DFT results

## MgO [Fm-3m], Ga on Mg's site next to Li on Mg's site, in its lowest form at each charge
r2SCAN results
remark: the pair may not be bound; not checked against measurements
relaxation volume (charge -2, Fermi level at the valence band top): 15.9 Å³
relaxation volume (charge -2, Fermi level at the conduction band bottom): -3.7 Å³
slope of the formation energy with tensile biaxial strain in the (001) plane (charge -2, Fermi level at the valence band top, minimum over orientations): -230 meV/%
slope of the formation energy with tensile biaxial strain in the (001) plane (charge -2, Fermi level at the valence band top, maximum over orientations): -228 meV/%
slope of the formation energy with tensile strain under uniaxial stress along [110] (charge -2, Fermi level at the valence band top, minimum over orientations): -116 meV/%
slope of the formation energy with tensile strain under uniaxial stress along [110] (charge -2, Fermi level at the valence band top, maximum over orientations): -100 meV/%

## diamond cubic Si [Fd-3m], Bi on Si's site next to Se on Si's site, in its lowest form at each charge
HSE06 results
relaxation volume (charge 0): 17.2 Å³
slope of the formation energy with tensile biaxial strain in the (001) plane (charge 0): -132 meV/%
slope of the formation energy with tensile strain under uniaxial stress along [110] (charge 0, minimum over orientations): -86 meV/%
slope of the formation energy with tensile strain under uniaxial stress along [110] (charge 0, maximum over orientations): -38 meV/%

## wurtzite AlN [P63mc], nearest-neighbor V_N–Be_Al pair, most stable geometry for each charge state
DD-r2SCAN results
remark: not checked against measurements
relaxation volume (charge +1, Fermi level at the valence band top): -1.1 Å³
relaxation volume (charge +1, Fermi level at the conduction band bottom): 6.0 Å³
slope of the formation energy with tensile biaxial strain in the (001) plane (charge +1, Fermi level at the valence band top): 91 meV/%
slope of the formation energy with tensile strain under uniaxial stress along [100] (charge +1, Fermi level at the valence band top, minimum over orientations): 14 meV/%
slope of the formation energy with tensile strain under uniaxial stress along [100] (charge +1, Fermi level at the valence band top, maximum over orientations): 70 meV/%

## 4H-SiC, nearest-neighbor Ti_Si–O_C pair, most stable geometry for each charge state
HSE06 results
remark: not checked against measurements
relaxation volume (charge +2, Fermi level at the valence band top): 2.6 Å³
relaxation volume (charge +2, Fermi level at the conduction band bottom): 3.3 Å³
slope of the formation energy with tensile biaxial strain in the (001) plane (charge +2, Fermi level at the valence band top): -196 meV/%
slope of the formation energy with tensile strain under uniaxial stress along [100] (charge +2, Fermi level at the valence band top, minimum over orientations): -99 meV/%
slope of the formation energy with tensile strain under uniaxial stress along [100] (charge +2, Fermi level at the valence band top, maximum over orientations): -35 meV/%

## C-type Sc2O3, nearest-neighbor V_Sc–Zn_Sc pair, in the energetically most favorable arrangement on its migration route
PBEsol results
remark: the pair may not be bound; a rival form or path lies close; not checked against measurements
relaxation volume (charge -4, Fermi level at the valence band top): 11.8 Å³
relaxation volume (charge -4, Fermi level at the conduction band bottom): 7.9 Å³

## zinc-blende GaAs [F-43m], interstitial Fe, in its lowest form at each charge
HSE06 results
relaxation volume (charge +2, Fermi level at the valence band top): 17.1 Å³
relaxation volume (charge +2, Fermi level at the conduction band bottom): 54.6 Å³
slope of the formation energy with tensile biaxial strain in the (001) plane (charge +2, Fermi level at the valence band top): -89 meV/%
slope of the formation energy with tensile strain under uniaxial stress along [110] (charge +2, Fermi level at the valence band top, minimum over orientations): -46 meV/%
slope of the formation energy with tensile strain under uniaxial stress along [110] (charge +2, Fermi level at the valence band top, maximum over orientations): -41 meV/%

## wurtzite ZnO, Pt_Zn defect, most stable geometry for each charge state
DD-r2SCAN results
remark: not checked against measurements
relaxation volume (charge +1, Fermi level at the valence band top): 8.5 Å³
relaxation volume (charge +1, Fermi level at the conduction band bottom): 11.0 Å³
slope of the formation energy with tensile biaxial strain in the (001) plane (charge +1, Fermi level at the valence band top): -198 meV/%
slope of the formation energy with tensile strain under uniaxial stress along [100] (charge +1, Fermi level at the valence band top, minimum over orientations): -125 meV/%
slope of the formation energy with tensile strain under uniaxial stress along [100] (charge +1, Fermi level at the valence band top, maximum over orientations): -19 meV/%

## sapphire (Al2O3), nearest-neighbor Y_Al–Ca_Al pair, most stable geometry for each charge state
DD-r2SCAN results
remark: not checked against measurements
relaxation volume (charge 0): 24.3 Å³